{"formula": "copper(I) oxide (Cu2O)", "sg": "Pn-3m, #224", "case": "Cu-site Be (Be_Cu), Be doping level: 6.25%", "xc": "r2SCAN", "lattice parameter along the a axis [Å]": 4.213, "average distance from the impurity site to the 2 nearest atoms [Å]": 1.521, "per-atom volume change ΔV/V_0 [%]": -2.410}
{"formula": "MgHf2Ni9", "sg": "C2/m, #12", "case": "Ni-site Fe (Fe_Ni) (site 2 of 3), 1 in every 27 substituted", "xc": "PBEsol", "lattice parameter along the a axis [Å]": 8.253, "lattice parameter b [Å]": 4.765, "unit-cell edge length c [Å]": 8.246, "average distance from the impurity site to the 6 nearest atoms [Å]": 2.423, "per-atom volume change ΔV/V_0 [%]": 0.306}
{"formula": "Zr5Ge3", "sg": "P6_3/mcm, #193", "case": "Ge-site Cr (Cr_Ge), Cr doping level: 16.7%", "xc": "r2SCAN", "lattice parameter along the a axis [Å]": 8.051, "unit-cell edge length c [Å]": 5.660, "average distance from the impurity site to the 11 nearest atoms [Å]": 2.913, "per-atom volume change ΔV/V_0 [%]": -0.170}
{"formula": "beta-gallium(II) sulfide", "sg": "P6_3/mmc, #194", "case": "Ga-site Hg (Hg_Ga), 1 in every 16 substituted", "xc": "r²SCAN+D3(BJ)", "lattice parameter along the a axis [Å]": 3.610, "unit-cell edge length c [Å]": 15.23, "average distance from the impurity site to the 4 nearest atoms [Å]": 2.528, "per-atom volume change ΔV/V_0 [%]": -0.102}
{"formula": "TaS4", "sg": "C2/c, #15", "xc": "r²SCAN+D3(BJ)", "lattice parameter along the a axis [Å]": 13.30, "lattice parameter b [Å]": 10.43, "unit-cell edge length c [Å]": 6.999}
{"formula": "ordered LiInS0.5Te1.5", "sg": "C2, #5", "case": "In-site Ge (Ge_In), 1 in every 8 substituted", "xc": "r2SCAN", "lattice parameter along the a axis [Å]": 13.62, "lattice parameter b [Å]": 6.364, "unit-cell edge length c [Å]": 6.212, "average distance from the impurity site to the 4 nearest atoms [Å]": 2.676, "per-atom volume change ΔV/V_0 [%]": -0.641}
{"formula": "ordered CaPd2P0.5As1.5", "sg": "P-4m2, #115", "xc": "r2SCAN", "lattice parameter along the a axis [Å]": 4.335, "unit-cell edge length c [Å]": 9.950}
{"formula": "chalcopyrite silver indium telluride", "xc": "HSE06", "lattice parameter along the a axis [Å]": 6.533, "unit-cell edge length c [Å]": 12.82, "observed": "a = 6.42, c = 12.59 Å (chalcopyrite, 298 K)"}
{"formula": "YScO3", "sg": "Pnma", "case": "Co substituting for Sc, 1 in 8", "xc": "HSE06", "lattice parameter along the a axis [Å]": 5.663, "lattice parameter b [Å]": 7.833, "unit-cell edge length c [Å]": 5.377, "average distance from the impurity site to the 6 nearest atoms [Å]": 1.969, "per-atom volume change ΔV/V_0 [%]": -2.235}
{"formula": "Li2TlI3", "sg": "P-4m2, #115", "xc": "r2SCAN", "lattice parameter along the a axis [Å]": 4.366, "unit-cell edge length c [Å]": 10.91}
{"formula": "TaRh2Ga", "sg": "P4/mmm, #123", "xc": "r2SCAN", "lattice parameter along the a axis [Å]": 2.883, "unit-cell edge length c [Å]": 6.993}
{"formula": "BaPdSb2", "sg": "P2_1/m, #11", "xc": "r2SCAN", "lattice parameter along the a axis [Å]": 4.947, "lattice parameter b [Å]": 4.940, "unit-cell edge length c [Å]": 9.644}
{"formula": "chalcopyrite copper aluminum disulfide", "case": "Al-site Te (Te_Al), 1 in every 8 substituted", "xc": "r2SCAN", "lattice parameter along the a axis [Å]": 5.321, "unit-cell edge length c [Å]": 10.66, "average distance from the impurity site to the 4 nearest atoms [Å]": 2.689, "per-atom volume change ΔV/V_0 [%]": 3.013}
{"formula": "Pb4SnS5", "sg": "R-3m", "case": "Ga substituting for Pb (site 3 of 4), 6.25% Ga", "xc": "PBEsol", "lattice parameter along the a axis [Å]": 4.127, "unit-cell edge length c [Å]": 50.65, "average distance from the impurity site to the 6 nearest atoms [Å]": 2.860, "per-atom volume change ΔV/V_0 [%]": -1.511}
{"formula": "Cd4ZnSeTe4", "sg": "I-4m2", "case": "Ga substituting for Cd (next to 4 Te), 1 in 20", "xc": "r2SCAN", "lattice parameter along the a axis [Å]": 4.505, "unit-cell edge length c [Å]": 32.04, "average distance from the impurity site to the 4 nearest atoms [Å]": 2.740, "per-atom volume change ΔV/V_0 [%]": 0.008}
{"formula": "ordered InP0.75As0.25", "sg": "Pmm2, #25", "case": "As-site Sn (Sn_As), 1 in every 4 substituted", "xc": "r2SCAN", "lattice parameter along the a axis [Å]": 4.222, "lattice parameter b [Å]": 8.466, "unit-cell edge length c [Å]": 5.995, "average distance from the impurity site to the 4 nearest atoms [Å]": 2.735, "per-atom volume change ΔV/V_0 [%]": 1.419}
{"formula": "YZn6Ga2", "sg": "P4/mmm, #123", "case": "Y-site Ti (Ti_Y), 1 in every 4 substituted", "xc": "r2SCAN", "lattice parameter along the a axis [Å]": 3.959, "unit-cell edge length c [Å]": 9.194, "average distance from the impurity site to the 16 nearest atoms [Å]": 3.216, "per-atom volume change ΔV/V_0 [%]": -1.581}
{"formula": "Zr3IrRhAuZn3", "sg": "P3", "case": "Al substituting for Zn, 1 in 9", "xc": "r2SCAN", "lattice parameter along the a axis [Å]": 7.278, "unit-cell edge length c [Å]": 3.391, "average distance from the impurity site to the 4 nearest atoms [Å]": 2.610, "per-atom volume change ΔV/V_0 [%]": 0.295}
{"formula": "Hf10Ga6C", "sg": "P-31m", "xc": "r2SCAN", "lattice parameter along the a axis [Å]": 7.969, "unit-cell edge length c [Å]": 5.683}
{"formula": "1T-hafnium diselenide", "case": "Hf-site Mn (Mn_Hf), 1 in every 9 substituted", "xc": "r²SCAN+rVV10", "lattice parameter along the a axis [Å]": 3.728, "unit-cell edge length c [Å]": 6.211, "average distance from the impurity site to the 6 nearest atoms [Å]": 2.541, "per-atom volume change ΔV/V_0 [%]": -1.234}
{"formula": "HfZr2Pd4As4", "sg": "P1, #1", "xc": "r2SCAN", "lattice parameter along the a axis [Å]": 3.914, "lattice parameter b [Å]": 6.632, "unit-cell edge length c [Å]": 7.694}
{"formula": "Lu2S2Te", "sg": "Immm, #71", "case": "S-site P (P_S), 1 in every 10 substituted", "xc": "r2SCAN", "lattice parameter along the a axis [Å]": 4.107, "lattice parameter b [Å]": 5.287, "unit-cell edge length c [Å]": 12.97, "average distance from the impurity site to the 4 nearest atoms [Å]": 2.704, "per-atom volume change ΔV/V_0 [%]": -0.026}
{"formula": "calcium metagermanate wollastonite", "case": "Ge-site Te (Te_Ge) (site 2 of 3), 1 in every 6 substituted", "xc": "HSE06", "lattice parameter along the a axis [Å]": 7.284, "lattice parameter b [Å]": 7.476, "unit-cell edge length c [Å]": 8.277, "average distance from the impurity site to the 4 nearest atoms [Å]": 1.971, "per-atom volume change ΔV/V_0 [%]": -0.791}
{"formula": "Ti4Fe3Pd", "sg": "P4/mmm", "case": "Ru substituting for Fe (site 1 of 3), 1 in 12", "xc": "r2SCAN", "remark": "doubtful", "lattice parameter along the a axis [Å]": 4.297, "unit-cell edge length c [Å]": 6.107, "average distance from the impurity site to the 8 nearest atoms [Å]": 2.625, "per-atom volume change ΔV/V_0 [%]": 0.537}